| formula | system | theory | remark | enthalpy of reaction at 298 K [eV] |
|---|---|---|---|---|
| reaction 1/2 [Cu(Me-amd)]2(g) + 1/2 AlI3(g) → Cu(s) + 1/2 AlI(g) + CH3CHNCH3(g) + HCN(g) + HI(g) | Me-amd: N,N'-dimethylacetamidinate | ωB97M-V with measured sublimation enthalpies | this method missed its lab check | 2.70 |
| net deposition reaction MoI4 (g) + 4⁄3 Si3H8 (g) -> MoSi2 (s) + 2 SiI2 (g) + 16⁄3 H2 (g) | - | ωB97M-V with measured sublimation enthalpies and rev-vdW-DF2's formation energy of the solid | this method missed its lab check | -2.20 |
| the reaction Ti(CH3)Cl3(g) + Si2Cl6(g) + 5 H2(g) → TiSi2(s) + CH4(g) + 9 HCl(g) | - | ωB97M-V with measured sublimation enthalpies and rev-vdW-DF2's formation energy of the solid | this method missed its lab check | 4.78 |
| deposition of solid Ni from gaseous Ni(CH2CHCH2)2 and O3 by Ni(CH2CHCH2)2 + 17 O3 → Ni + 6 CO2 + 17 O2 + 5 H2O, with all other species gaseous | - | CCSD(T) with measured sublimation enthalpies | - | -65.17 |